DFT results

NiMn$_2$O$_6$ [P$\bar{3}$1m, no. 162], at 600 K
functional: r2SCAN+U
frequency below which heat is carried (50%): 112 cm-1
frequency below which heat is carried (90%): 258 cm-1